DFT results

orthorhombic BaSiO3 (barium metasilicate) (Pnma, no. 62) was studied in DFT-r2SCAN, where its magnetic moment equals 0.00 μB per atom.